Calculated properties

Within r²SCAN, the (210) face of orthorhombic HfCoAs [Pnma] (non-spin-polarized) is found to have an E_vac − EF of 4.1 eV.

The (10-11) face of rhombohedral PmAl3 [R-3m] was studied in r²SCAN, where its E_vac − EF equals 3.2 eV.

The (014) surface of Mn4FeCo3 [Immm] was studied in r²SCAN, where its E_vac − EF equals 3.8 eV.

The (102) face of tetragonal ScAg3Hg2 [P4/mmm] was studied in r²SCAN, where its E_vac − EF equals 4.1 eV.